DFT results

Formula & Symmetry & System & Functional & Remark & Result \\
\hline
Sc2Se2S & C2/m & Se vacancy defect, growth conditions most conducive to defect formation & r²SCAN with HSE06 band edges & further charges may be stable & E_f(q = +2, EF = E_VBM) -0.26 eV; E_f(q = +1, EF = E_VBM) 1.22 eV; E_f(q = 0, EF = E_VBM) 2.73 eV \\
(110)-oriented NiPt8 surface & I4/mmm & outermost layer 3 Pt, subsurface NiPt2 & DFT (r2SCAN) & - & E_vac − EF 5.62 eV \\
mercury(II) hydroxide fluoride (Hg(OH)F) & P212121 & (100) surface plane, outermost layer half a layer of Hg, subsurface H & DFT (r2SCAN) & - & calculated surface band gap 1.72 eV \\
BaLaAgS3 & Cmcm & (011) surface, ending in Ag over S & r²SCAN+rVV10 & - & outward displacement of the outermost Ag atoms relative to the slab centre -0.14 Å \\
zinc diarsenide (ZnAs2) & P43212 & As vacancy defect, Wyckoff 8b, (x, y, z) = (0.0, 0.98, 0.87) & r²SCAN with HSE06 band edges & - & photoluminescence linewidth at 300 K for recombination of a valence-band hole with the defect in charge state -1 0.30 eV \\
Hg2BeTe3 & Cmc21 & H at an interstitial site & hybrid DFT (HSE06) & - & E(+/−) - E_VBM 0.79 eV; E_CBM - E(+/−) 0.43 eV \\
beta-SnS & Cmcm & Li on Sn's site & DD-RSH-CAM & By its imaginary polar vibration the perfect crystal would distort at 0 K, and these numbers are for the undistorted form & E(0/−) - E_VBM 0.00 eV; E_CBM - E(0/−) 0.42 eV \\
(010)-oriented K2Cu(CO3)2 surface & Fdd2 & outermost layer O, subsurface O, half a layer of C and KO, from the bulk band edges & hybrid DFT (HSE06) & - & IP 7.45 eV \\